## the reaction N2O* → NO* + N* on Ru(0001) precovered with 1.9 chd per nm², 1.59 nm² cell, chd: 1,3-cyclohexadiene
rev-vdW-DF2 results
remark: this method missed its lab check on clean surfaces' barriers
activation barrier from the adsorbed reactant: 0.21 eV
reverse activation barrier from the separately adsorbed products: 2.12 eV
energy of the transition state relative to the gas-phase reactant: -1.39 eV

## the reaction Al(CH3)2Cl* → Al(CH3)Cl* + CH3* on Al-terminated Al3Ti(110) precovered with 6.4 I per nm², 1.4 nm² cell
optB88-vdW//rev-vdW-DF2 results
remark: the same calculation in rev-vdW-DF2 missed its lab check on clean surfaces' barriers; the surface itself rearranges; the layer rearranges into a lower form than its reference; an adsorbed state may be short-lived; the layer has a lower arrangement that the search missed; the barrier may be too high, as the path starts above the reactants' lowest state; counts from the reactant's rearranged layer; the top may be too high, as its layer is in a higher form than the reactant's; DFT didn't follow the whole path
activation barrier from the adsorbed reactant: 2.01 eV